Simulation summary

Task: estimate the a thermal average over PBEsol's bands (fitted to HSE06's, with spin-orbit coupling) result for wurtzite GaN [P63mc] (carriers: holes).
Answer: holes' conductivity mass on HSE06's bands 1.531 mₑ

Task: estimate the a thermal average over PBEsol's bands (fitted to HSE06's, with spin-orbit coupling) result for BaLi2SiSe4 [No. 121] (carriers: holes).
Answer: holes' conductivity mass on HSE06's bands 0.767 mₑ

Q: What does a thermal average over PBEsol's bands (fitted to HSE06's, with spin-orbit coupling) give for BaSe2 [C2/c]?
A: The holes' conductivity mass on HSE06's bands is 1.472 mₑ.

Q: What does a thermal average over PBEsol's bands (fitted to HSE06's, with spin-orbit coupling) give for YS2 [No. 12]?
A: The holes' conductivity mass on HSE06's bands is 1.211 mₑ.

Task: estimate the a thermal average over PBEsol's bands (fitted to HSE06's) result for WSeS [No. 187] (carriers: holes).
Answer: holes' conductivity mass on HSE06's bands 0.640 mₑ

Task: estimate the a thermal average over PBEsol's bands (fitted to HSE06's, with spin-orbit coupling) result for SnAl3LiSb2 [No. 44] (carriers: holes).
Answer: holes' conductivity mass on HSE06's bands 0.328 mₑ

Q: What does a thermal average over PBEsol's bands (fitted to HSE06's, with spin-orbit coupling) give for ordered GaTe0.25Se0.75 [No. 156] (carriers: holes)?
A: The holes' conductivity mass on HSE06's bands is 0.307 mₑ.

Task: estimate the a thermal average over PBEsol's bands (fitted to HSE06's, with spin-orbit coupling) result for Be3ZnSe4 [No. 156] (carriers: holes).
Answer: holes' conductivity mass on HSE06's bands 0.586 mₑ